Simulation summary

* Os2SbAsTe2 in #4: r²SCAN E_form -0.17 eV atom⁻¹
* NiAs-type FeN in P63/mmc: r²SCAN volumetric mass density 6.69 g cm⁻³, E_compound − E_competing phases 161 meV atom⁻¹, atomisation energy per atom 4.70 eV atom⁻¹, total DOS at the Fermi energy 0.26 per eV per atom
* Li3Nd2ErSe2S4 in #164: r²SCAN volumetric mass density 4.72 g cm⁻³, E_compound − E_competing phases 26 meV atom⁻¹
* ZnMn2Se4 in I-4: r²SCAN largest local moment 3.92 μ_B, saturation magnetization 0.54 T, magnitude of the spin polarization at the Fermi level 100 %, min(E_non-FM) − E_FM 96 meV per magnetic atom